Mo2RuNi (space group P4/mmm); r2SCAN (remark: without LO-TO splitting); highest optical phonon frequency at Γ: 240 cm^-1